Simulation summary

dissociation of adsorbed SiH2I2 into adsorbed SiH2I and I on Cl-covered, Si-terminated tetragonal MoSi2(112) (8.1 Cl nm⁻²), 1.24 nm² cell; harmonic transition-state theory on r2SCAN+rVV10//rev-vdW-DF2 (remark: the same calculation in rev-vdW-DF2 missed its lab check on clean surfaces' barriers; the surface itself rearranges; the layer rearranges into a higher form than its reference, and a lower one may exist; the layer rearranges into a lower form than its reference; the layer has a lower arrangement that the search missed; may include a further rebuilding of the surface; the barrier may be too low, as DFT didn't follow the whole path); log10 of the backward rate constant in s⁻¹ (300 °C, per site at unit coverages) 2.1
reaction Zr(CH3)Cp2Cl* + H* → ZrCp2Cl* + CH4* on Al-terminated D023-ZrAl3(110); harmonic transition-state theory on rev-vdW-DF2 (remark: this method missed its lab check on barriers); log10 of the backward rate constant in s⁻¹ (300 °C, per site at unit coverages) -2.2
the reaction SiH2Cl2* → SiH2Cl* + Cl* on Si-terminated Mo3Si(110) precovered with 5.9 I per nm², 1.35 nm² cell; harmonic transition-state theory on r2SCAN+rVV10//rev-vdW-DF2 (remark: the same calculation in rev-vdW-DF2 missed its lab check on clean surfaces' barriers; the saddle has no imaginary mode on a rigid slab; the layer rearranges into a higher form than its reference, and a lower one may exist; DFT didn't follow the whole path); log10 of the backward rate constant in s⁻¹ (300 °C, per site at unit coverages) 7.6
Ni(CH3NC(CH3)NCH2)* → Ni* + CH3NC(CH3)NCH2* on the Al-terminated Ni2Al3(10-11) surface; harmonic transition-state theory on optB88-vdW//rev-vdW-DF2 (remark: the same calculation in rev-vdW-DF2 missed its lab check on barriers; the saddle has no imaginary mode on a rigid slab; a lower minimum than the products' lies just after the saddle); log10 of the backward rate constant in s⁻¹ (300 °C, per site at unit coverages) 4.7
reaction RhCl(CO)2* + Zn* → Rh(CO)2* + ZnCl* on the Rh(111) surface; harmonic transition-state theory on r2SCAN+rVV10//rev-vdW-DF2 (remark: the same calculation in rev-vdW-DF2 missed its lab check on barriers; a ligand is bound by another atom than usual; close to its periodic image, so may depend on the cell's size; a lower path, on which other bonds change too, may exist; the slab's lower magnetic state isn't used); log10 of the backward rate constant in s⁻¹ (300 °C, per site at unit coverages) 7.7
splitting of H2* into 2 H* on Al-terminated Al3Ta(110) with I precoverage of 6.5 per nm², 1.4 nm² cell; harmonic transition-state theory on optB88-vdW//rev-vdW-DF2 (remark: the same calculation in rev-vdW-DF2 missed its lab check on clean surfaces' barriers; the surface itself rearranges; the layer rearranges into a lower form than its reference; the layer has a lower arrangement that the search missed; the layer rearranges into a higher form than its reference, and a lower one may exist; the saddle is mainly another motion than the bond's breaking); log10 of the backward rate constant in s⁻¹ (300 °C, per site at unit coverages) 4.4
reaction CH3OH* → CH3* + OH* on Ir(111) precovered with 1.9 hfac per nm², 1.61 nm² cell, hfac: hexafluoroacetylacetonate; harmonic transition-state theory on r2SCAN+rVV10//rev-vdW-DF2 (remark: the same calculation in rev-vdW-DF2 missed its lab check on clean surfaces' barriers; the layer rearranges into a higher form than its reference, and a lower one may exist); log10 of the backward rate constant in s⁻¹ (300 °C, per site at unit coverages) -5.1
SiH2Cl2* → SiH2Cl* + Cl* step on NiSi2(111) with Si termination and 8.7 Cl per nm² preadsorbed, 1.15 nm² cell; harmonic transition-state theory on RPBE//rev-vdW-DF2 (remark: the surface itself rearranges; the layer rearranges into a higher form than its reference, and a lower one may exist; the barrier may be too high, as the path starts above the reactants' lowest state); log10 of the backward rate constant in s⁻¹ (300 °C, per site at unit coverages) 2.0
SiH3Cl(ads) → SiH3(ads) + Cl(ads) on Me-amd-precovered (1.9 nm⁻²) Ni/Si-terminated NiSi(111), 1.54 nm² cell, Me-amd: N,N'-dimethylacetamidinate; harmonic transition-state theory on r2SCAN+rVV10//rev-vdW-DF2 (remark: the same calculation in rev-vdW-DF2 missed its lab check on clean surfaces' barriers; the layer rearranges into a higher form than its reference, and a lower one may exist; the saddle has no imaginary mode on a rigid slab; the search may have missed a lower arrangement of the layer; a lower path, on which other bonds change too, may exist; the barrier may be too low, as DFT didn't follow the whole path; getting through the layer probably has a higher barrier); log10 of the backward rate constant in s⁻¹ (300 °C, per site at unit coverages) 1.1
reaction Sc(cyclo[C(CH2)CHCHCHCH])(MeCp)2* → Sc(MeCp)2* + cyclo[C(CH2)CHCHCHCH]* on Al/Sc-terminated Al3Sc(111); harmonic transition-state theory on RPBE//rev-vdW-DF2 (remark: the surface itself rearranges); log10 of the backward rate constant in s⁻¹ (300 °C, per site at unit coverages) 7.0
the reaction Si2H6* → SiH3SiH2* + H* on Mo(321) precovered with 7.2 Cl per nm², 1.11 nm² cell; harmonic transition-state theory on rev-vdW-DF2 (remark: this method missed its lab check on clean surfaces' barriers; the layer rearranges into a higher form than its reference, and a lower one may exist; an adsorbate has partly split; an adsorbed state may be short-lived); log10 of the backward rate constant in s⁻¹ (300 °C, per site at unit coverages) 0.2
elementary step Ru(cyclo[CH2CHCHCHCHCH])* → Ru* + cyclo[CH2CHCHCHCHCH]* over RuAl(110) with mixed Al/Ru termination; harmonic transition-state theory on RPBE//rev-vdW-DF2 (remark: DFT didn't follow the whole path; further bonds break past the saddle); log10 of the backward rate constant in s⁻¹ (300 °C, per site at unit coverages) 5.2
decomposition of adsorbed SiFI3 to adsorbed SiFI2 and adsorbed I on silicon-terminated HfSi(210) (indexed with b < c < a); harmonic transition-state theory on rev-vdW-DF2 (remark: this method missed its lab check on barriers; it probably has a faster way to split; no saddle, as the path falls straight to the products); log10 of the backward rate constant in s⁻¹ (300 °C, per site at unit coverages) 5.2; log10 of the reaction probability per collision from the gas (300 °C) 0.0
splitting of surface-bound SiFCH3 into surface-bound SiCH3 and one fluorine adatom on the silicon/titanium-terminated (131) face of C54 TiSi2 (a-axis shortest, c-axis longest); harmonic transition-state theory on RPBE//rev-vdW-DF2 (remark: no saddle, as the path falls straight to the products; a reactant or product has no intact minimum); log10 of the backward rate constant in s⁻¹ (300 °C, per site at unit coverages) 6.9
decomposition of adsorbed CCCHCC into adsorbed CCHCC and adsorbed C on Al/Cu-terminated θ-CuAl2(101); harmonic transition-state theory on optB88-vdW//rev-vdW-DF2 (remark: the same calculation in rev-vdW-DF2 missed its lab check on barriers; the surface itself rearranges; the saddle has no imaginary mode on a rigid slab; the barrier may be too low, as DFT didn't follow the whole path); log10 of the backward rate constant in s⁻¹ (300 °C, per site at unit coverages) 5.9
SiH2I2* → SiHI2* + H* on Si-terminated IrSi(011) (b < a < c) with 5.1 F nm⁻² preadsorbed, 1.57 nm² cell; harmonic transition-state theory on r2SCAN+rVV10//rev-vdW-DF2 (remark: the same calculation in rev-vdW-DF2 missed its lab check on clean surfaces' barriers; the saddle is mainly another motion than the bond's breaking); log10 of the backward rate constant in s⁻¹ (300 °C, per site at unit coverages) -5.2
loss of one H atom from adsorbed SiH4 to the Co/Si-terminated CoSi2(110) surface, leaving SiH3* and H*; harmonic transition-state theory on RPBE//rev-vdW-DF2 (remark: it probably has a faster way to split; no saddle, as the path falls straight to the products; a reactant or product has no intact minimum); log10 of the backward rate constant in s⁻¹ (300 °C, per site at unit coverages) 8.2
reaction Ir(EtCp)(cod)* → Ir(cyclo[C(CHCH3)CHCHCHCH])(cod)* + H* on Al/Ir-terminated IrAl(110), cod: 1,5-cyclooctadiene; harmonic transition-state theory on r2SCAN+rVV10//rev-vdW-DF2 (remark: the same calculation in rev-vdW-DF2 missed its lab check on barriers; an adsorbate's ring lies on the surface, and has nearly left its metal); log10 of the backward rate constant in s⁻¹ (300 °C, per site at unit coverages) -7.6
reaction Co(CH3C(CH2)CH3)(tmeda)Cl* → Co(tmeda)Cl* + CH3C(CH2)CH3* on Al/Co-terminated CoAl(110), tmeda: tetramethylethylenediamine; harmonic transition-state theory on rev-vdW-DF2 (remark: this method missed its lab check on barriers); log10 of the backward rate constant in s⁻¹ (300 °C, per site at unit coverages) -1.0
the reaction SiH4* → SiH3* + H* on Si-terminated TaSi2(10-12) precovered with 3.9 N(CH3)2 per nm², 1.53 nm² cell; harmonic transition-state theory on RPBE//rev-vdW-DF2 (remark: the surface itself rearranges; the layer rearranges into a higher form than its reference, and a lower one may exist); log10 of the backward rate constant in s⁻¹ (300 °C, per site at unit coverages) 7.9
the reaction Pt(CH3)3(Cp)* + O* → Pt(CH2)(CH3)2(Cp)* + OH* on Pt(111); harmonic transition-state theory on rev-vdW-DF2 (remark: this method missed its lab check on barriers; an adsorbate's ring lies on the surface, and has nearly left its metal); log10 of the backward rate constant in s⁻¹ (300 °C, per site at unit coverages) -10.6
the reaction Hf(NH3)Cp2Cl2* → Hf(NH2)Cp2Cl2* + H* on Hf/N-terminated HfN(100); harmonic transition-state theory on rev-vdW-DF2 (remark: this method missed its lab check on barriers; an adsorbate's ring lies on the surface, and has nearly left its metal; the barrier may be far too high, as the path may not begin at the reactant's lowest pose; only an estimate, as no saddle converged); log10 of the backward rate constant in s⁻¹ (300 °C, per site at unit coverages) -10.7
the reaction Mo(HBr)(NH)Br3* → Mo(NH)Br3* + HBr* on Mo/N-terminated β-Mo2N(001); harmonic transition-state theory on RPBE//rev-vdW-DF2 (remark: the program warned about an electronic state); log10 of the backward rate constant in s⁻¹ (300 °C, per site at unit coverages) 4.3
*CoH(PF3)3 → *Co(PF3)3 + *H over Co(0001); harmonic transition-state theory on r2SCAN+rVV10//rev-vdW-DF2 (remark: the same calculation in rev-vdW-DF2 missed its lab check on barriers; a bond is so stretched that an adsorbate may be little more than its pieces; a ligand is bound by another atom than usual; its magnetic state may differ from rev-vdW-DF2's); log10 of the backward rate constant in s⁻¹ (300 °C, per site at unit coverages) 5.4